Calculated properties

Task: estimate the r2SCAN meta-GGA result for FeMn in Pm-3m, #221 (remark: doubtful: the average over energy may be far from the value at the Fermi level itself, and can even change the other way).
Answer: average DOS within approximately ±0.4 eV of the Fermi level 1.001 states/eV per atom

Q: What does PBE+D3(BJ) give for Fe substituting for Nb (next to 6 S) in Nb2S3Se in P3m1 (1 in 8) (remark: doubtful)?
A: The average DOS within approximately ±0.4 eV of the Fermi level is 0.478 states/eV per atom.

Task: estimate the PBE+D3(BJ) result for N substituting for Se (site 1 of 2) in Pt2SSe2Te in Pm (1 in 8).
Answer: average DOS within approximately ±0.4 eV of the Fermi level 0.300 states/eV per atom

Q: What does AM05 give for ordered Hf0.25Zr0.75N in Pmmm, #47?
A: The average DOS within approximately ±0.4 eV of the Fermi level is 0.305 states/eV per atom.

Task: estimate the DFT (PBE) result for In substituting for Sn in SnSiGe2 in R3m (1 in 7).
Answer: average DOS within approximately ±0.4 eV of the Fermi level 0.125 states/eV per atom

Q: What does revPBE give for a Zr atom occupying a Nb lattice site (ZrNb) in Nb2HfCN2 in P-3m1, #164 (x_Zr = 25%)?
A: The average DOS within approximately ±0.4 eV of the Fermi level is 0.321 states/eV per atom.

Task: estimate the DFT (PBEsol) result for Hf2Zr3VN6 in C2.
Answer: average DOS within approximately ±0.4 eV of the Fermi level 0.389 states/eV per atom

Q: What does DFT (PBE) give for a Zn atom occupying a Si lattice site (ZnSi) (14-fold site) in NbTiSi4 in F222, #22 (x_Zn = 25%)?
A: The average DOS within approximately ±0.4 eV of the Fermi level is 0.549 states/eV per atom.

Q: What does r2SCAN meta-GGA give for a B atom occupying a C lattice site (BC) (next to 3 Si and 1 Sn) in GeSiCSn in Pm, #6 (x_B = 8.33%)?
A: The average DOS within approximately ±0.4 eV of the Fermi level is 0.059 states/eV per atom.

Q: What does DFT-LDA give for GaAlNi12Si2 in I4/mmm, #139 (remark: doubtful)?
A: The average DOS within approximately ±0.4 eV of the Fermi level is 0.708 states/eV per atom.

Q: What does DFT (PBEsol) give for a neutral Si vacancy (VSi) in AlYSi in Cmcm, #63 (36 atoms per supercell)?
A: The average DOS within approximately ±0.4 eV of the Fermi level is 0.340 states/eV per atom.

Q: What does DFT (PBEsol) give for a Nb atom occupying a Ta lattice site (NbTa) in WTaAs2 in Pmm2, #25 (x_Nb = 25%)?
A: The average DOS within approximately ±0.4 eV of the Fermi level is 0.408 states/eV per atom.

Q: What does optB88-vdW give for a neutral Nb vacancy in TaNbP2 in Imm2 (32-atom cell)?
A: The average DOS within approximately ±0.4 eV of the Fermi level is 0.471 states/eV per atom.

Q: What does WC give for PdPtSi in I-4m2, #119?
A: The average DOS within approximately ±0.4 eV of the Fermi level is 0.412 states/eV per atom.

Q: What does DFT-LDA give for Se substituting for S in TaMoS2Te2 in P-6m2 (1 in 8)?
A: The average DOS within approximately ±0.4 eV of the Fermi level is 0.471 states/eV per atom.

Q: What does r2SCAN meta-GGA give for a neutral Al vacancy (VAl) (10-fold site) in Al3Ca2As3 in P4mm, #99 (32 atoms per supercell)?
A: The average DOS within approximately ±0.4 eV of the Fermi level is 0.296 states/eV per atom.

Task: estimate the DFT (PBE) result for Zn5Sr in P6/mmm, #191.
Answer: average DOS within approximately ±0.4 eV of the Fermi level 0.357 states/eV per atom

Task: estimate the PBEsol+D3(BJ) result for a Se atom occupying an As lattice site (SeAs) (next to 3 Al and 3 Ga) in ordered Ga0.25Al0.75As in C2/m, #12 (-1.2% equibiaxial strain parallel to (11-20), Se doping level 25%) (remark: doubtful).
Answer: average DOS within approximately ±0.4 eV of the Fermi level 0.182 states/eV per atom

Q: What does DFT (PBEsol) give for SnGe4 in Cm?
A: The average DOS within approximately ±0.4 eV of the Fermi level is 0.063 states/eV per atom.

Q: What does GFN1-xTB (tight binding) give for a neutral Si vacancy in Si4Ge3C in P-43m (32-atom cell)?
A: The average DOS within approximately ±0.4 eV of the Fermi level is 0.345 states/eV per atom.

Task: estimate the r2SCAN meta-GGA result for a Sb atom occupying a Si lattice site (SbSi) (site 2 of 2) in PdPtSi2 in Pmn2_1, #31 (x_Sb = 25%).
Answer: average DOS within approximately ±0.4 eV of the Fermi level 0.315 states/eV per atom

Task: estimate the DFT (PBE) result for Pt4MoNbSi6 in Pm, #6.
Answer: average DOS within approximately ±0.4 eV of the Fermi level 0.228 states/eV per atom

Q: What does DFT-LDA give for Pb3Ge8C in Pm, #6?
A: The average DOS within approximately ±0.4 eV of the Fermi level is 0.296 states/eV per atom.

Task: estimate the DFT (PBEsol) result for ZnSiP2 in R3m, #160.
Answer: average DOS within approximately ±0.4 eV of the Fermi level 0.161 states/eV per atom

Q: What does r2SCAN meta-GGA give for the hexagonal NiTe (11-20) surface (thickness t = 6.0 Å)?
A: The average DOS within approximately ±0.4 eV of the Fermi level is 0.763 states/eV per atom.

Q: What does r2SCAN meta-GGA give for a neutral Al-on-Co antisite defect (AlCo) in AlCo in C2/m, #12 (36 atoms per supercell)?
A: The average DOS within approximately ±0.4 eV of the Fermi level is 0.538 states/eV per atom, the spin polarization around the Fermi energy is -27.05 %, the total spin magnetic moment of the cell is 11.1 μ_B and the largest single-site spin moment (m_max) is 0.925 μ_B.

Q: What does DFT (PBEsol) give for PtAu in P4/mmm (remark: doubtful)?
A: The average DOS within approximately ±0.4 eV of the Fermi level is 0.806 states/eV per atom.

Q: What does r2SCAN meta-GGA give for a neutral Mo-on-Al antisite defect (MoAl) (next to 8 Al, 2 Mo and 2 Ti) in Al6MoTi in C2/m, #12 (24 atoms per supercell)?
A: The average DOS within approximately ±0.4 eV of the Fermi level is 0.382 states/eV per atom.

Q: What does DFT-LDA give for Sn4S5TeSe2 in Cm, #8?
A: The average DOS within approximately ±0.4 eV of the Fermi level is 0.180 states/eV per atom.

Task: estimate the RPBE result for a neutral Ni-on-Cu antisite in NiCuAl in P3m1 (27-atom cell).
Answer: average DOS within approximately ±0.4 eV of the Fermi level 0.600 states/eV per atom

Task: estimate the DFT (PBE) result for neutral H at an interstitial site (H_i) in moncheite (PtTe2) (27 atoms per supercell).
Answer: average DOS within approximately ±0.4 eV of the Fermi level 0.379 states/eV per atom

Task: estimate the r2SCAN meta-GGA result for Nb substituting for Ti in δ-TiH2 in Fm-3m (1 in 8) (remark: doubtful: the average over energy may be far from the value at the Fermi level itself, and can even change the other way).
Answer: average DOS within approximately ±0.4 eV of the Fermi level 0.444 states/eV per atom